DFT results

formula	system	functional	remark	result
TiSe2 (titanium(IV) selenide)	2D sheet, bilayer, 180° twist, Se on top of Ti	optB88-vdW	-	density of states within about 0.2 eV of the Fermi level 0.219 states/eV per atom; binding energy of the two layers 0.346 J/m²
B2CTe	2D sheet, bilayer, 180° twist, B on top of Te	LDA	-	density of states within about 0.2 eV of the Fermi level 0.244 states/eV per atom; binding energy of the two layers 0.435 J/m²
GeSb2S4	sheet, two layers, turned 180°, S over Sb	rev-vdW-DF2	-	density of states within about 0.2 eV of the Fermi level 0.125 states/eV per atom; binding energy of the two layers 0.326 J/m²
VS2 (vanadium(IV) sulfide)	2D sheet, parallel-stacked bilayer, S on top of V	PBE+D3(BJ)	-	density of states within about 0.2 eV of the Fermi level 0.396 states/eV per atom; spin polarisation near the Fermi level -27.38 %; largest spin moment on one atom 0.817 μB; binding energy of the two layers 0.560 J/m²
TaS2 (tantalum disulphide)	2D sheet, two monolayers stacked with a 180° twist, sulfur over hollow sites	rSCAN	-	density of states within about 0.2 eV of the Fermi level 0.723 states/eV per atom
TiTe2 (titanium(IV) telluride)	2D sheet	rSCAN	-	density of states within about 0.2 eV of the Fermi level 0.435 states/eV per atom
GeSb2Se4	2D sheet, two stacked monolayers, same orientation, selenium above deeper-lying selenium	LDA	-	density of states within about 0.2 eV of the Fermi level 0.116 states/eV per atom
NbSSe	2D sheet, bilayer, 180° twist, Se on top of S	LDA	-	density of states within about 0.2 eV of the Fermi level 0.887 states/eV per atom; binding energy of the two layers 0.153 J/m²
Pt3Se4Te2	2D sheet	r²SCAN	doubtful	density of states within about 0.2 eV of the Fermi level 0.211 states/eV per atom
NbSe2 (niobium(IV) selenide)	2D sheet, bilayer, 180° twist, Se on top of Nb	SCAN	-	density of states within about 0.2 eV of the Fermi level 0.859 states/eV per atom
HfSTe	2D sheet, parallel-stacked bilayer, Te on top of Hf	optB86b-vdW	-	density of states within about 0.2 eV of the Fermi level 0.217 states/eV per atom
HfSeTe	2D sheet, bilayer, 180° twist, Te on top of Hf	optB88-vdW	-	density of states within about 0.2 eV of the Fermi level 0.215 states/eV per atom
GeBiSbSe4	2D sheet, 180°-twisted bilayer with Se directly above non-interfacial Se	rSCAN	-	density of states within about 0.2 eV of the Fermi level 0.050 states/eV per atom
CoTe2 (cobalt ditelluride)	2D sheet, bilayer, parallel stacking, Te over Te	MS2	-	density of states within about 0.2 eV of the Fermi level 0.442 states/eV per atom
NbS2 (niobium(IV) sulfide)	2D sheet, two monolayers stacked with a 180° twist, sulfur over hollow sites	LDA	-	density of states within about 0.2 eV of the Fermi level 0.823 states/eV per atom
GaIn2Se4	2D sheet, parallel-stacked bilayer, Se on top of In	LDA	-	density of states within about 0.2 eV of the Fermi level 0.443 states/eV per atom